- In2Ta4O11 (space group No. 167): r²SCAN density 8.75 g/cm³, energy above competing phases 49 meV/atom
- MgNi3O7 (space group No. 173): r²SCAN magnetic moment 0.00 μB per atom
- InSn2Cl5 (space group No. 140), (110) surface: r2SCAN+rVV10 surface energy 0.24 J/m²
- SrMg2O3 (space group No. 71), (011) surface: r²SCAN surface energy 1.24 J/m²
- Ag3Ge5P6 (space group I-43m), temperature: 900, bands: hse06, carriers: holes, doping: 19: r2SCAN's bands fitted to HSE06's (with spin-orbit coupling) band gap of the bands used, in HSE06 with spin-orbit coupling 0.90 eV
- AgPtAuO4 (space group No. 10): r²SCAN shear modulus 26 GPa, Young's modulus 65 GPa
- TiTaRu4AlGe (space group P4/mmm), temperature: 300: Boltzmann equation in PET-MAD, on a structure that the potential relaxed and DFT didn't share of the lattice thermal conductivity that is tunnelling between modes at 300 K by the Boltzmann equation in a learned potential 0.93 %, share of the heat-carrying phonons' scattering that is by four-phonon collisions at 300 K by the Boltzmann equation in a learned potential 6.9 %, free path beyond which half of the heat is carried at 300 K by the Boltzmann equation in a learned potential 34.0 nm, lattice thermal conductivity along a at 300 K by the Boltzmann equation in a learned potential 18.94 W/(m K), lattice thermal conductivity along b at 300 K by the Boltzmann equation in a learned potential 18.94 W/(m K), lattice thermal conductivity along c at 300 K by the Boltzmann equation in a learned potential 17.00 W/(m K)
- Sc5O4 (space group I4/m): r²SCAN density 4.30 g/cm³, states at Fermi level 0.462 per eV per atom
- CoRuP (space group No. 129): r²SCAN magnetic moment 0.00 μB per atom
- AlSi2P (space group No. 160), temperature: 300, grain: 20: r2SCAN+rVV10 lattice thermal conductivity in its best direction at 300 K by the Boltzmann equation in r2SCAN 98.45 W/(m K), mean lattice thermal conductivity with one isotope of each element at 300 K by the Boltzmann equation in r2SCAN 97.26 W/(m K), share of the heat-carrying phonons' scattering that is by four-phonon collisions at 300 K by the Boltzmann equation in r2SCAN 7.5 %, free path beyond which half of the heat is carried at 300 K by the Boltzmann equation in r2SCAN 233.4 nm, lattice thermal conductivity along a at 300 K by the Boltzmann equation in r2SCAN 98.45 W/(m K), lattice thermal conductivity along b at 300 K by the Boltzmann equation in r2SCAN 98.45 W/(m K)
- Zr3B4Se (space group No. 187): PBEsol volume 12.2 Å³ per atom
- Mg2RuPtIn2 (space group No. 134), (100) surface: r²SCAN surface energy 1.35 J/m²